DFT results

Co3Ni2Ag (P-6m2, hexagonal) was studied in GGA-PBEsol, where its density of states within about 0.2 eV of the Fermi energy equals 1.056 states/eV per atom, its spin polarisation in the vicinity of the Fermi level equals -69.15 %, its Voigt–Reuss–Hill shear modulus equals 78.33 GPa, its E_VRH equals 207.9 GPa, its elastic tensor component C11 equals 333.6 GPa and its elastic tensor component C12 equals 160.3 GPa.
Within r²SCAN, a (001)-oriented surface of MgAg8Sn2 (C2/m, monoclinic) (12.7 Å thick) is found to have a density of states within about 0.2 eV of the Fermi energy of 0.328 states/eV per atom.
Within optB88-vdW, a (001)-oriented surface of η-AuSn4 (Ccce, orthorhombic) (6.5 Å thick) (remark: doubtful) is found to have a density of states within about 0.2 eV of the Fermi energy of 0.559 states/eV per atom.
The (11-20) surface of Hf6CN2 (P-31m) (11.1 Å film) was studied in r²SCAN, where its density of states within about 0.2 eV of the Fermi energy equals 0.789 states/eV per atom.
Pt2NiAg (P4/mmm, tetragonal) was studied in r²SCAN, where its density of states within about 0.2 eV of the Fermi energy equals 0.664 states/eV per atom, its average vF equals 4.819 10⁵ m/s, its spin polarisation in the vicinity of the Fermi level equals -47.54 % and its largest single-site spin moment (m_max) equals 1.043 Bohr magnetons.
Within r2SCAN+SOC, the (100) surface of RhCu3 (I4/mmm) (3.7 Å film) is found to have a density of states within about 0.2 eV of the Fermi energy of 0.740 states/eV per atom.
A (11-20)-oriented surface of Ba2Au6ZnGa (R-3m, rhombohedral) (10.3 Å thick) was studied in GGA-PBEsol (remark: doubtful), where its density of states within about 0.2 eV of the Fermi energy equals 0.369 states/eV per atom.
A (110)-oriented surface of TiNb (I4/mmm, tetragonal) (14.7 Å thick) was studied in GGA-PBEsol, where its density of states within about 0.2 eV of the Fermi energy equals 1.563 states/eV per atom.
Within SCAN+rVV10, SrMg2Ag2Sn2 (R-3m, rhombohedral) is found to have a density of states within about 0.2 eV of the Fermi energy of 0.220 states/eV per atom.
A (110)-oriented surface of La2RhSn4 (Amm2, orthorhombic) (8.1 Å thick) was studied in vdW-DF3-opt1, where its density of states within about 0.2 eV of the Fermi energy equals 0.713 states/eV per atom.
A (100)-oriented surface of Au4Ag3Sn2 (C2/m, monoclinic) (17.5 Å thick) was studied in DFT-LDA, where its density of states within about 0.2 eV of the Fermi energy equals 0.317 states/eV per atom.
A (001)-oriented surface of AuAl8 (I4/mmm, tetragonal) (6.0 Å thick) was studied in HSE03 (remark: doubtful), where its density of states within about 0.2 eV of the Fermi energy equals 0.289 states/eV per atom.
Within AM05, a (101)-oriented surface of CaRuAsF (P4/nmm, tetragonal) (10.8 Å thick) is found to have a density of states within about 0.2 eV of the Fermi energy of 0.314 states/eV per atom.
Within vdW-DF2, La3Ni4Ga2 (C2/m, monoclinic) is found to have a density of states within about 0.2 eV of the Fermi energy of 0.819 states/eV per atom.
Ag9Cu (Pmmm, orthorhombic) was studied in DFT-LDA, where its density of states within about 0.2 eV of the Fermi energy equals 0.258 states/eV per atom.
Within HSEsol, a (001)-oriented surface of NbRuP (Pnma, orthorhombic) (10.7 Å thick) is found to have a density of states within about 0.2 eV of the Fermi energy of 0.356 states/eV per atom.
Within GGA-PBEsol, a (100)-oriented surface of TiPt3 (I4/mmm, tetragonal) (7.8 Å thick) is found to have a density of states within about 0.2 eV of the Fermi energy of 0.866 states/eV per atom.
Within DFT-LDA, a (11-20)-oriented surface of LaScP2 (R-3m, rhombohedral) (11.9 Å thick) is found to have a density of states within about 0.2 eV of the Fermi energy of 0.280 states/eV per atom.
A (0001)-oriented surface of C40 tantalum digermanide (6.7 Å thick) was studied in r²SCAN, where its density of states within about 0.2 eV of the Fermi energy equals 0.483 states/eV per atom.
Within HSE, a (0001)-oriented surface of CoNi2Cu2 (P-3m1, trigonal) (10.2 Å thick) (remark: doubtful: the cells may be in different spin or electronic states, so their differences needn't come from the stated change) is found to have a density of states within about 0.2 eV of the Fermi energy of 0.304 states/eV per atom, a spin polarisation in the vicinity of the Fermi level of -24.23 % and a largest single-site spin moment (m_max) of 1.962 Bohr magnetons.
A (110) film of YScAuAg (about 10 Å thick) was studied in GGA-PBEsol, where its density of states within about 0.2 eV of the Fermi energy equals 0.901 states/eV per atom.
A (100)-oriented surface of Ba2Au2Sn (Immm, orthorhombic) (7.1 Å thick) was studied in DFT-LDA (remark: doubtful), where its density of states within about 0.2 eV of the Fermi energy equals 0.582 states/eV per atom.
A (100)-oriented surface of PtNi4Cu4 (I4/mmm, tetragonal) (7.6 Å thick) was studied in r²SCAN, where its density of states within about 0.2 eV of the Fermi energy equals 0.664 states/eV per atom, its spin polarisation in the vicinity of the Fermi level equals -47.95 % and its largest single-site spin moment (m_max) equals 0.879 Bohr magnetons.
The (110) surface of ScZrInGa (P4mm) (4.3 Å film) was studied in GGA-PBEsol (remark: doubtful), where its density of states within about 0.2 eV of the Fermi energy equals 1.467 states/eV per atom.